First-principles data

Within rev-vdW-DF2, CH3I adsorbed on Si-terminated CoSi2(111) is found to have a zero-point energy change on adsorption of 0.01 eV, a net Bader charge on the adsorbate of 0.14 e, a work function change on adsorption (one adsorbate per 1.12 nm²) of -0.84 eV and a highest harmonic wavenumber of the adsorbate of 3103 cm-1.
Within r2SCAN molecular dynamics, a primary Si recoil in SiGe [F-43m, cubic] (144-atom cell, T = 0 K, struck atom bound to 4 Ge atoms, initial momentum tilted about 3° from [111] and 3° from the direction of a bonding partner, Ge atom 2.4 Å forward along the recoil axis at a lateral offset of 0.1 Å) is found to have a greatest kinetic energy of any other atom (after a recoil of 6.91 eV) of 3.5 eV, a greatest kinetic energy of any other atom (after a recoil of 8.29 eV) of 4.4 eV, a greatest kinetic energy of any other atom (after a recoil of 9.95 eV) of 5.5 eV, a greatest kinetic energy of any other atom (after a recoil of 11.9 eV) of 6.7 eV, a greatest kinetic energy of any other atom (after a recoil of 14.3 eV) of 8.3 eV and a greatest kinetic energy of any other atom (after a recoil of 15.7 eV) of 9.3 eV.
V_O defect in amorphous In-Ga-Zn oxide, In/Ga/Zn = 2/3/1 (avg. over sites) was studied in HISS (remark: a learned potential made the glass; not checked against measurements; some of its traps are shallow in r2SCAN, and may ionise in a larger cell), where its transition level below conduction band (+2/0) equals 0.28 eV, its transition level below conduction band (+2/0, after any downhill hop at each charge) equals 0.13 eV and its transition level below conduction band (+2/0, with both charges kept at one site) equals 0.40 eV.
Within unimolecular rate theory on PBE0-D3(BJ), gaseous CF3C(O)CCOH (10 Pa diluted in 100 Pa N2) (remark: the same calculation in ωB97M-V missed its lab check on main-group rates; faster routes may be missing) is found to have a log10 of an upper bound on the total one-step unimolecular decomposition rate in s⁻¹ (100 °C) of -19.1, a log10 of an upper bound on the total one-step unimolecular decomposition rate in s⁻¹ (200 °C) of -11.0, a log10 of an upper bound on the total one-step unimolecular decomposition rate in s⁻¹ (300 °C) of -5.7, a log10 of an upper bound on the total one-step unimolecular decomposition rate in s⁻¹ (400 °C) of -2.1 and a temperature at which an upper bound on the total one-step unimolecular decomposition rate reaches 0.01 s⁻¹ of 405 °C.